Computed values

Formula & Space group & Case & Functional & Remark & Ionization energy [eV] & experimental value \\
\hline
BaSO4 & Pnma & (100) surface, 4.4 Å film & LDA & - & 6.89 & - \\
BaCuSF & P4/nmm & (100) surface, 12.1 Å film & PBEsol & - & 3.48 & - \\
MgN$_{2}$Zn$_{2}$ & No. 164 & (10-11)-oriented surface, film 5.1 angstroms in thickness & optPBE-vdW & - & 3.92 & - \\
Bi$_{2}$Sb$_{4}$SeTe$_{8}$ & No. 8 & 2D sheet, thickness 1 layer & HSE06+D3 & doubtful & 5.32 & - \\
Pb$_{4}$S$_{5}$Sn & No. 87 & (100)-oriented surface, film 13.9 angstroms in thickness & r2SCAN+rVV10 & - & 4.31 & - \\
CsHSe & No. 160 & (11-20)-oriented surface, film 11.2 angstroms in thickness & LDA & - & 4.18 & - \\
CdCl$_{6}$Sn & No. 148 & (10-10)-oriented surface, film 9.0 angstroms in thickness & revTPSS & - & 7.53 & - \\
KAs2 & C2/m & (110) surface, 13.7 Å film & vdW-DF-cx & - & 3.61 & - \\
AsRhZr & No. 216 & (110)-oriented surface, film 10.7 angstroms in thickness & HSE06 & - & 4.00 & - \\
ordered CdSe$_{0.2}$Te$_{0.8}$ & No. 119 & (100)-oriented surface, film 9.1 angstroms in thickness & r2SCAN & - & 5.59 & - \\
PbSe$_{2}$Sn & No. 129 & (101)-oriented surface, film 8.0 angstroms in thickness & PBEsol & - & 4.35 & - \\
YAsO & Imm2 & (100) surface, 3.9 Å film & BLYP & - & 3.78 & - \\
ClSSc & No. 59 & 2D sheet, 2 ML & r2SCAN+D3(BJ) & - & 7.05 & - \\
Mg2Cd2S3Se & Cm & (010) surface, 10.3 Å film & TASK & - & 6.35 & - \\
rutile-type O$_{2}$Si & - & (100)-oriented surface, film 8.4 angstroms in thickness & HSEsol & - & 10.06 & O2Si (amorphous): ionisation energy 9.4 eV \\
Tl2Pb2Se3 & C2/m & (110) surface, 4.1 Å film & PBEsol & - & 4.65 & - \\
AgAuH$_{6}$Rb$_{2}$ & No. 139 & (100)-oriented surface, film 8.7 angstroms in thickness & r2SCAN & - & 4.81 & - \\
PdSSe & No. 156 & 2D sheet, thickness 1 layer & r2SCAN+D3(BJ) & doubtful & 5.72 & - \\
O$_{2}$Pb & No. 12 & (001)-oriented surface, film 8.4 angstroms in thickness & r2SCAN+rVV10 & - & 7.67 & - \\
Bi2InS4I & C2/m & (010) surface, 7.9 Å film & HSE06 & - & 6.72 & - \\
Cl$_{2}$Cs$_{2}$F$_{4}$Rh & No. 139 & (100)-oriented surface, film 3.5 angstroms in thickness & r2SCAN+D3(BJ)-ATM & - & 6.39 & - \\
Sc3MoN4 & P2/c & (110) surface, 7.9 Å film & HSE12 & - & 2.88 & - \\
ordered PtS$_{0.75}$Se$_{1.25}$ & No. 8 & 2D sheet, 2 ML & mTASK & doubtful & 4.86 & - \\
RbErO2 & R-3m & (11-20) surface, 3.4 Å film & HSE06 & - & 4.75 & - \\
GeHgS & No. 156 & (11-20)-oriented surface, film 10.7 angstroms in thickness & r2SCAN & - & 5.42 & - \\
ordered Cd$_{0.5}$Zn$_{0.5}$S & No. 115 & (100)-oriented surface, film 5.9 angstroms in thickness & r2SCAN & - & 6.07 & - \\
K2NiF4-type Ca$_{2}$O$_{4}$Si & - & (100)-oriented surface, film 3.6 angstroms in thickness & HSEsol & - & 5.37 & - \\
Hf2Zr3Se7Te3 & Cm & sheet, 2 layers & v2-sregTM & - & 5.08 & - \\
N$_{3}$TaZn$_{2}$ & No. 36 & (100)-oriented surface, film 9.7 angstroms in thickness & PBEsol & - & 5.77 & - \\
MgPb$_{2}$S$_{2}$Se & No. 164 & (10-10)-oriented surface, film 14.0 angstroms in thickness & r2SCAN & - & 4.83 & - \\
Rb2PdF6 & Fm-3m & (111) surface, 9.9 Å film & BEEF-vdW & - & 7.27 & - \\
Cs2BeO2 & C2/m & (010) surface, 5.9 Å film & HSEsol & - & 3.59 & - \\